Computed values

Task: estimate the r2SCAN result for interstitial Pd in InAl3P4 [P-43m] (an ordered alloy).
Answer: Bader charge on Pd for defect charge state q = +1 -0.29 e and Bader charge on Pd for defect charge state q = 0 -0.39 e

Q: What does r2SCAN give for Pd on Zn's site in zinc-blende ZnS [F-43m]?
A: The Bader charge on Pd for defect charge state q = +1 is 0.55 e, the Bader charge on Pd for defect charge state q = 0 is 0.46 e, the Bader charge on Pd for defect charge state q = -1 is 0.27 e and the Bader charge on Pd for defect charge state q = -2 is -0.04 e.

Task: estimate the r2SCAN result for a substitutional Pd impurity at the Ga site in CuAu-I GaAlAs2 (an ordered alloy) (remark: this charge state isn't settled).
Answer: Bader charge on Pd for defect charge state q = +1 -0.04 e, Bader charge on Pd for defect charge state q = 0 -0.08 e and Bader charge on Pd for defect charge state q = -1 -0.08 e